Computed values

Formula	System	Theory	Result
the transition state of the gas-phase ligand exchange RuHF4 + AlH3 → RuH2F3 + AlH2F	quartet path	ωB97X-V	length of the breaking Ru–F bond 2.36 Å; Ru-F Mayer bond order (breaking bond) 0.25; length of the breaking Al–H bond 1.87 Å; Al-H Mayer bond order (breaking bond) 0.28; Ru-H distance (forming bond) 1.75 Å; Mayer bond order of the developing ruthenium–hydrogen bond 0.65
complex of RuClF4 with Al(CH3)2F formed when RuF5 and Al(CH3)2Cl exchange ligands in the gas phase	S = 3/2	ωB97X-D3(BJ)	Ru-F bond length (bond that breaks during the reaction) 2.34 Å; Ru-F MBO (bond broken on reaction) 0.17; Al-Cl bond length (bond that breaks during the reaction) 4.71 Å; Al-Cl MBO (bond broken on reaction) 0.00; distance between the Ru and Cl atoms that become bonded in the reaction 2.19 Å; Ru-Cl Mayer bond order (bond formed by the reaction) 1.10